1. amorphous Co53Fe27Hf14Si6 alloy: DFT-r2SCAN (remark: a learned potential made the glass; this method failed its lab check) phononic thermal conductivity kph at 300 K 0.68 W/m-K
2. amorphous Fe79P16Si5 alloy: DFT-r2SCAN (remark: a learned potential made the glass; this method failed its lab check) phononic thermal conductivity kph at 300 K 0.87 W/m-K
3. amorphous Fe41P22Zr19Co18 alloy: DFT-r2SCAN (remark: a learned potential made the glass; this method failed its lab check) phononic thermal conductivity kph at 300 K 0.67 W/m-K
4. amorphous Fe72Nb11Si9B8 alloy: DFT-r2SCAN (remark: a learned potential made the glass; this method failed its lab check) phononic thermal conductivity kph at 300 K 0.82 W/m-K
5. amorphous Fe69Ni21Zr10: DFT-r2SCAN (remark: a learned potential made the glass; this method failed its lab check) phononic thermal conductivity kph at 300 K 0.86 W/m-K
6. amorphous Co73B22Sc5 alloy: DFT-r2SCAN (remark: a learned potential made the glass; this method failed its lab check) phononic thermal conductivity kph at 300 K 0.89 W/m-K
7. amorphous Co67B28C5 alloy: DFT-r2SCAN (remark: a learned potential made the glass; this method failed its lab check) phononic thermal conductivity kph at 300 K 0.90 W/m-K
8. amorphous Co51Cr34B15 alloy: DFT-r2SCAN (remark: a learned potential made the glass; this method failed its lab check) phononic thermal conductivity kph at 300 K 0.89 W/m-K
9. amorphous Fe59B32Hf9: DFT-r2SCAN (remark: a learned potential made the glass; this method failed its lab check) phononic thermal conductivity kph at 300 K 0.66 W/m-K
10. amorphous W68Co12Si12Zr8 alloy: DFT-r2SCAN (remark: a learned potential made the glass; this method failed its lab check) phononic thermal conductivity kph at 300 K 0.52 W/m-K
11. amorphous Co90P10: DFT-r2SCAN (remark: a learned potential made the glass; some cells are partly ordered; this method failed its lab check) phononic thermal conductivity kph at 300 K 0.98 W/m-K
12. amorphous Fe74B15Nb11 alloy: DFT-r2SCAN (remark: a learned potential made the glass; this method failed its lab check) phononic thermal conductivity kph at 300 K 0.82 W/m-K